r2SCAN gives tetragonal YAu₂ (space group I4/mmm, No. 139) a Vzz at the Au nucleus of -11.4 ×10²¹ V/m², an EFG asymmetry parameter η at the Au site of 0.00, a magnitude of the Au quadrupole coupling constant of 151 MHz and a highest-frequency Au NQR line of 75.4 MHz.
r2SCAN predicts that the 119Sn Mössbauer spectrum of Ca8Ga2Sn (space group C2/m) has a ΔEQ(Sn) of -0.70 mm/s, a Vzz at the Sn nucleus of 8.24 ×10²¹ V/m² and an EFG asymmetry parameter η at the Sn site of 0.43.
HSE06 gives Ba4NBr3 (space group Pmn21) a theoretical minimum direct band gap of 1.11 eV.
r2SCAN predicts that tetragonal molybdenum dioxide (space group P4̄2₁m, No. 113) has a theoretical Eg of 0.0 eV.
r2SCAN+rVV10 gives rhombohedral zinc tin arsenide (space group R3m, No. 160) a vibrational Helmholtz free energy at 200 K of 1 meV per atom.
r2SCAN gives cubic Ba₃SrAu₄ (space group Im3̄m, No. 229) an EFG asymmetry parameter η at the Au site of 0.00, a magnitude of the Au quadrupole coupling constant of 113 MHz and a highest-frequency Au NQR line of 56.6 MHz.
r2SCAN gives cubic Er₃Ir₄Ge₁₃ (space group Pm3̄n, No. 223) a Vzz at the Ir nucleus of 4.83 ×10²¹ V/m², an EFG asymmetry parameter η at the Ir site of 0.00, a magnitude of the Ir quadrupole coupling constant of 95.3 MHz and a highest-frequency Ir NQR line of 47.6 MHz.
r2SCAN gives orthorhombic Sc₂AuZn₃ (space group Fmmm, No. 69) a Vzz at the Au nucleus of 37.3 ×10²¹ V/m², an EFG asymmetry parameter η at the Au site of 0.03, a magnitude of the Au quadrupole coupling constant of 493 MHz and a highest-frequency Au NQR line of 247 MHz.
r2SCAN predicts that orthorhombic Sr₂RhPt (space group Amm2, No. 38) has an EFG asymmetry parameter η at the Rh site of 0.38, a Vzz at the Pt nucleus of -9.35 ×10²¹ V/m² and an EFG asymmetry parameter η at the Pt site of 0.46.
r2SCAN+rVV10 shifted to the HSE06 gap predicts that orthorhombic Rb₂CoCrS₄ (space group Fddd, No. 70) has a n∞ of 2.63, an ε∞ of 7.13, a refractive index n (λ = 589 nm) of 2.73, a birefringence in the long-wavelength limit of 0.957, an optical birefringence at 589 nm of 1.342 and a direct absorption onset at α = 1 μm⁻¹ of 0.96 eV.
r2SCAN gives BiFeSbO6 (space group P312) a Curie temp. of 179 K, a T_MFA of 271 K and a Curie–Weiss temperature of 271 K.
r2SCAN+rVV10 predicts that the 193Ir Mössbauer spectrum of monoclinic NiIrSe₄ (space group P2/m, No. 10) has a ΔEQ(Ir) of 1.69 mm/s, a Vzz at the Ir nucleus of 10.1 ×10²¹ V/m² and an EFG asymmetry parameter η at the Ir site of 0.75.